Calculations on Ca substituting for Ge in triclinic ordered GeSe₀.₇₅S₀.₂₅ in No. 2 (ordered alloy, host site 2i (neighbors: 1 × S, 2 × Se, ⟨d⟩ = 2.53 Å)) with r²SCAN+rVV10 yield a Bader charge of the Ca atom in charge state 0 of 1.50 e.